We ran r²SCAN on Sc2Zr2N3 (C2/m) and found that its bare Drude plasma energy is 3.04 eV, its lowest bare plasma energy over all polarisations is 2.84 eV, its first (lowest) plasmon energy is 14.24 eV, its plasmonic quality factor −ε_1/ε_2 at 633 nm is 0.05, its solar absorptance α_s (opaque) is 50 % and its luminous transmittance of a 10 nm thick film is 35 %.

When BaAlBi2 (Cmcm) is calculated with r²SCAN+rVV10, the bare Drude plasma energy is 4.20 eV, the lowest bare plasma energy over all polarisations is 1.51 eV, the first (lowest) plasmon energy is 10.58 eV, the solar absorptance α_s (opaque) is 49 %, the luminous transmittance of a 10 nm thick film is 25 % and the hyperbolic window width is 0.44 eV.

We ran r²SCAN on Ca2MgZn3 (P6_3/mmc) and found that its bare Drude plasma energy is 4.84 eV, its lowest bare plasma energy over all polarisations is 4.53 eV, its first (lowest) plasmon energy is 11.23 eV, its plasmonic quality factor −ε_1/ε_2 at 633 nm is 1.7, its solar absorptance α_s (opaque) is 22 % and its luminous transmittance of a 10 nm thick film is 37 %.

When Ba6SeS3Br2 (C2/m) is calculated with r²SCAN+rVV10, the imaginary part of the interband dielectric function at 3 eV is 0.15 and the imaginary part of the interband dielectric function at 5 eV is 2.8.